[r²SCAN+rVV10] isolated Sn atom on defective free-standing ML 1H-MoSe₂ (one V_Se, upper Se sublayer) (remark: not checked against measurements; assumes that the spin changes freely): through-sheet diffusion barrier from above, starting at the landing site = 5.84 eV, penetration barrier from below, relative to the landing site = 3.68 eV
[RPBE on r²SCAN+rVV10 geometries] single Cr atom on free-standing pristine h-BN monolayer (remark: not checked against measurements; assumes that the spin changes freely): out-of-plane migration barrier through the layer from the landing site = 5.64 eV
[RPBE on r²SCAN+rVV10 geometries] Zn/1T-ZrS₂ monolayer with one upper-face S monovacancy (one Zn atom, no substrate) (remark: not checked against measurements; assumes that the spin changes freely): through-sheet diffusion barrier from above, starting at the landing site = 2.05 eV, penetration barrier from below, relative to the landing site = 0.93 eV
[RPBE on r²SCAN+rVV10 geometries] one sodium atom on free-standing monolayer 1H-MoS₂ with a vacancy of one molybdenum and three of its sulfur neighbours (cut from the upper face) (remark: not checked against measurements): through-sheet diffusion barrier from above, starting at the landing site = 1.72 eV, penetration barrier from below, relative to the landing site = 1.73 eV
[r²SCAN+rVV10] single Zr atom on free-standing ML 1H-MoS₂ with an in-plane S divacancy, both vacancies in the top face at adjacent sites (remark: not checked against measurements): through-sheet diffusion barrier from above, starting at the landing site = 4.20 eV, penetration barrier from below, relative to the landing site = 1.33 eV
[rev-vdW-DF2 on r²SCAN+rVV10 geometries] Y/1H-MoS₂ free-standing monolayer with one S2 double vacancy, both S atoms of a column removed (one Y atom) (remark: not checked against measurements): out-of-plane migration barrier through the layer from the landing site = 4.94 eV
[rev-vdW-DF2 on r²SCAN+rVV10 geometries] one Pt atom on free-standing pristine monolayer GaS (remark: not checked against measurements; a trap on the path costs more to leave): out-of-plane migration barrier through the layer from the landing site = 0.90 eV
[r²SCAN+rVV10 on rev-vdW-DF2 geometries] single Na atom on unsupported 1H-phase TaS₂ monolayer with one Ta atom removed (remark: not checked against measurements; noisy, as this method makes the sheet falsely magnetic): out-of-plane migration barrier through the layer from the landing site = 0.92 eV
[r²SCAN+rVV10] one Sb adatom on unsupported graphene with a tri-vacancy (remark: not checked against measurements; leaving the opening costs more): out-of-plane migration barrier through the layer from the landing site = 1.67 eV
[HSE06+rVV10 on r²SCAN+rVV10 geometries] Au adatom on substrate-free graphene with a V2 (divacancy) defect (remark: not checked against measurements; leaving the opening costs more): out-of-plane migration barrier through the layer from the landing site = 0.00 eV
[r²SCAN+rVV10] one In atom on free-standing graphene with a six-atom hole (one ring) whose 6 rim atoms are replaced by N (remark: not checked against measurements; leaving the opening costs more): out-of-plane migration barrier through the layer from the landing site = 0.31 eV
[RPBE on r²SCAN+rVV10 geometries] single Na atom on unsupported 1H-phase WS₂ monolayer with one W atom removed (remark: not checked against measurements; leaving the opening costs more): out-of-plane migration barrier through the layer from the landing site = 1.24 eV
[r²SCAN+rVV10] Ni/1T-TiS₂ monolayer with one upper-face S monovacancy (one Ni atom, no substrate) (remark: not checked against measurements): through-sheet diffusion barrier from above, starting at the landing site = 1.25 eV, penetration barrier from below, relative to the landing site = 1.83 eV
[HSE06+rVV10 on r²SCAN+rVV10 geometries] single Na adatom on free-standing monolayer h-BN with an H-terminated six-atom ring vacancy (6 rim atoms, one H each) (remark: not checked against measurements): out-of-plane migration barrier through the layer from the landing site = 1.33 eV
[HSE06+rVV10 on r²SCAN+rVV10 geometries] single W atom on freestanding graphene containing a C monovacancy at 2% biaxial tension (remark: not checked against measurements; leaving the opening costs more): out-of-plane migration barrier through the layer from the landing site = 3.58 eV
[RPBE on r²SCAN+rVV10 geometries] one Pd adatom on free-standing monolayer 1H-MoS₂ carrying a columnar O double substitution of S (remark: not checked against measurements): out-of-plane migration barrier through the layer from the landing site = 5.44 eV
[rev-vdW-DF2 on r²SCAN+rVV10 geometries] Mn/1H-WSe₂ free-standing monolayer with one Se2 double vacancy, both Se atoms of a column removed (one Mn atom) (remark: not checked against measurements; assumes that the spin changes freely): out-of-plane migration barrier through the layer from the landing site = 2.09 eV
[rev-vdW-DF2 on r²SCAN+rVV10 geometries] isolated Ir atom on suspended defect-free single-layer 2H-MoS₂, strained 2% biaxially in tension (remark: not checked against measurements): out-of-plane migration barrier through the layer from the landing site = 2.02 eV
[rev-vdW-DF2 on r²SCAN+rVV10 geometries] one Ru atom on free-standing monolayer h-BN with a single B vacancy, at 6% biaxial tension (remark: not checked against measurements; leaving the opening costs more): out-of-plane migration barrier through the layer from the landing site = 0.59 eV
[rev-vdW-DF2 on r²SCAN+rVV10 geometries] Mn adatom on freestanding pristine h-BN monolayer, biaxially stretched by 4% (remark: not checked against measurements; assumes that the spin changes freely): out-of-plane migration barrier through the layer from the landing site = 4.50 eV
[rev-vdW-DF2 on r²SCAN+rVV10 geometries] one Pt atom on free-standing graphene with a 21.8° tilt boundary of pentagons and heptagons (remark: not checked against measurements; assumes that the spin changes freely): out-of-plane migration barrier through the layer from the landing site = 4.84 eV
[rev-vdW-DF2 on r²SCAN+rVV10 geometries] one Zn atom on suspended single-layer 1H-MoSe₂ with two adjacent Se2 double vacancies, each an empty column (remark: not checked against measurements; assumes that the spin changes freely; leaving the opening costs more): out-of-plane migration barrier through the layer from the landing site = 0.57 eV
[RPBE on r²SCAN+rVV10 geometries] one Zn atom on free-standing pristine monolayer 1T-TiS2 (remark: not checked against measurements): out-of-plane migration barrier through the layer from the landing site = 2.12 eV
[RPBE on r²SCAN+rVV10 geometries] one Ni atom on free-standing monolayer 1H-MoS2 with O in place of both S atoms of one column (remark: not checked against measurements; assumes that the spin changes freely): out-of-plane migration barrier through the layer from the landing site = 3.78 eV